Calculated properties

Q: What does optB88-vdW give for tetragonal V<sub>3</sub>S<sub>2</sub> [I4/mmm]?
A: The volume is 14.9 Å³ per atom.

Q: What does HSE06 give for tetragonal Co<sub>2</sub>VSi<sub>3</sub> [P-4m2]?
A: The volume is 12.7 Å³ per atom.